DFT results

[r2SCAN] Nb2Fe3Al (P63/mmc): total magnetic moment per atom = 0.00 μ_B/atom
[r2SCAN+U] monoclinic nickel chromium oxide (Ni3Cr2O6) (C2/m, No. 12): shear elastic modulus = 102 GPa, Young's modulus = 258 GPa
[PBEsol] Hf4Zr3N (P6322): heat of formation = -0.51 eV per atom
[HSE06] cubic thallium hexachlorostannate (Fm-3m, No. 225): computed direct gap E_g^dir = 3.78 eV
[r2SCAN] hexagonal Mo-Cu compound MoCu6 (P6/mcc, No. 192): total magnetic moment per atom = 0.00 μ_B/atom
[r2SCAN] monoclinic vanadium manganese carbide (V3MnC2) (Pc, No. 7): volume per atom = 10.7 Å^3/atom
[r2SCAN+U+rVV10] triclinic nickel niobium fluoride (NiNbF8) (P-1, No. 2) (remark: the magnetic order is undecided): largest site-resolved magnetic moment = 0.97 μB, spontaneous magnetization = 0.09 T
[r2SCAN] monoclinic niobium telluride (Nb2Te5) (P21/m, No. 11): volume per atom = 29.1 Å^3/atom
[r2SCAN] trigonal Ca2MgCdAs2Cl2 (P3m1, No. 156): computed band gap E_g = 1.93 eV
[r2SCAN] cubic Ta-Co-Zn compound TaCo6Zn (Fm-3m, No. 225): volumetric mass density = 10.58 g/cm^3, decomposition energy (negative if stable) = 177 meV per atom, atomization energy per atom = 4.65 eV per atom, electronic DOS g(E_F) = 0.83 per eV per atom
[r2SCAN] cubic Co-Ni compound Co5Ni3(110) (Pm-3m, No. 221): surface energy γ = 2.55 J m-2
[PBEsol+DMFT at 600 K with a fixed double counting, paramagnetic] orthorhombic manganese(VI) oxide (Ama2, No. 40), double counting: fixed, bands: pbesol, kelvin: 600: energy gap from paramagnetic DMFT = 0.0 eV, m*/m_DFT from DMFT = 1.69, DMFT Sommerfeld coefficient C_el/T per formula unit = 7.6 mJ/(mol K²), largest long-lived local moment along one axis in paramagnetic DMFT = 0.47 μB, largest equal-time local moment ⟨m_z²⟩^(1/2) from dynamical mean-field theory (DMFT) = 1.83 μB